{"formula": "VMo2TaS8", "sg": "P3m1, #156", "case": "neutral Ta_Mo defect (site 2 of 2), 36-atom simulation cell", "xc": "HSE06+D3(BJ)", "remark": "doubtful", "electronic density of states near the Fermi level (within about 0.4 eV) [states/eV per atom]": 0.228, "spin polarisation near the Fermi level [%]": 4.21, "cell spin magnetic moment [μ_B]": 3.018}
{"formula": "Ca2Ga7Ge", "sg": "P-4m2, #115", "case": "neutral V_Ga defect (site 2 of 5), 30-atom simulation cell", "xc": "DFT-PBEsol", "electronic density of states near the Fermi level (within about 0.4 eV) [states/eV per atom]": 0.296}
{"formula": "Zr6Ga2P", "sg": "P-62m, #189", "xc": "DFT (r2SCAN)", "electronic density of states near the Fermi level (within about 0.4 eV) [states/eV per atom]": 0.830, "G_VRH [GPa]": 72.06, "E_Hill [GPa]": 181.2, "c11 [GPa]": 215.4, "c12 [GPa]": 72.28, "c13 [GPa]": 86.18}
{"formula": "Ta2Nb2Ru", "sg": "I4/mmm", "case": "Hf substituting for Ta, 1 in 10", "xc": "hybrid DFT (HSE06)", "electronic density of states near the Fermi level (within about 0.4 eV) [states/eV per atom]": 0.514}
{"formula": "TiMnPdCd", "sg": "Pmmm, #47", "xc": "DFT (r2SCAN)", "remark": "doubtful", "electronic density of states near the Fermi level (within about 0.4 eV) [states/eV per atom]": 0.685, "spin polarisation near the Fermi level [%]": -27.54, "max. atomic spin moment ms [μ_B]": 3.714}
{"formula": "Ba2SrZn2Ga2", "sg": "R-3m", "case": "neutral Ba vacancy, 28-atom cell", "xc": "r2SCAN+rVV10", "electronic density of states near the Fermi level (within about 0.4 eV) [states/eV per atom]": 0.793}
{"formula": "Ti4V2C3N3", "sg": "P4mm", "case": "neutral V vacancy (next to 5 C and 1 N), 48-atom cell", "xc": "DFT (r2SCAN)", "electronic density of states near the Fermi level (within about 0.4 eV) [states/eV per atom]": 0.376}
{"formula": "L12 Ni3Ge", "sg": "Pm-3m", "xc": "GAM", "electronic density of states near the Fermi level (within about 0.4 eV) [states/eV per atom]": 0.829}
{"formula": "Ag3Zn2Al6", "sg": "R-3m", "case": "Ga substituting for Al (next to 9 Al and 3 Zn), 1 in 24", "xc": "r2SCAN+D3(BJ)-ATM", "electronic density of states near the Fermi level (within about 0.4 eV) [states/eV per atom]": 0.310}
{"formula": "MgSc3Fe8", "sg": "R3m, #160", "case": "neutral V_Sc defect (next to 12 Fe, 3 Mg and 1 Sc), 36-atom simulation cell", "xc": "DFT (r2SCAN)", "electronic density of states near the Fermi level (within about 0.4 eV) [states/eV per atom]": 0.755, "spin polarisation near the Fermi level [%]": -53.12, "cell spin magnetic moment [μ_B]": 50.22, "max. atomic spin moment ms [μ_B]": 2.653}
{"formula": "Mg3IrCu2", "sg": "P-3m1, #164", "xc": "optB88-vdW", "electronic density of states near the Fermi level (within about 0.4 eV) [states/eV per atom]": 0.334}
{"formula": "MgCuSi", "sg": "P31m, #157", "case": "neutral Mg_Si defect (next to 3 Cu and 6 Mg), 27-atom simulation cell", "xc": "LAK", "electronic density of states near the Fermi level (within about 0.4 eV) [states/eV per atom]": 0.335}
{"formula": "TaRhNi4", "sg": "F-43m, #216", "xc": "MS2", "electronic density of states near the Fermi level (within about 0.4 eV) [states/eV per atom]": 0.943}
{"formula": "Zr2Ni12Si7", "sg": "P-3", "case": "Sb substituting for Si (6-fold site), 1 in 14", "xc": "HSEsol", "electronic density of states near the Fermi level (within about 0.4 eV) [states/eV per atom]": 0.351}
{"formula": "Ru2Si", "sg": "Pnma, #62", "case": "Pb_Ru defect (site 2 of 2), 1 out of 16", "xc": "DFT (LDA)", "electronic density of states near the Fermi level (within about 0.4 eV) [states/eV per atom]": 0.758}
{"formula": "Ca2MgCu2", "sg": "P-3m1, #164", "case": "Al_Mg defect, 1 out of 6", "xc": "DFT (r2SCAN)", "electronic density of states near the Fermi level (within about 0.4 eV) [states/eV per atom]": 0.627}